Simulation summary

crystal, space group, method, heat of formation [eV per atom]
LiRu2Si, Fm-3m, PBEsol, -0.34
ZrAuCd₄, P6/mmm, SCAN+rVV10, -0.15